With r2SCAN, we obtain for Zr5Si2Sb (I4/mcm) (remark: metallic, and in good metals electrons carry most of the heat) a bulk modulus divided by modulus of rigidity of 1.70, a speed of sound (longitudinal) of 5.91 km s⁻¹, a transverse speed of sound of 3.40 km s⁻¹, a Debye sound velocity vD of 3.77 km s⁻¹, a T_Debye of 412 K and a minimum lattice thermal conductivity of 0.95 W/(m K).